Calculated properties

vacuum-separated Hf0.5Zr0.5O2 (001) slab containing 6 cation planes and constructed from the antipolar orthorhombic structure (space group Pbca), indexed on a 10.0 × 5.2 × 5.1 Å cell, Hf and Zr in alternate planes, in-plane lattice relaxed, with areas as cut, bare | LDA on r2SCAN+rVV10 geometries (remark: not checked against measurements) | surface energy (mean of both faces): 2.00 J/m^2 | E_rel (reference: bulk monoclinic P21/c): 573.2 meV per cation | energy of the parent bulk crystal relative to the bulk monoclinic (P21/c) phase: 27.2 meV per cation | abs(E_vac(top face) − E_vac(bottom face)): 0.00 eV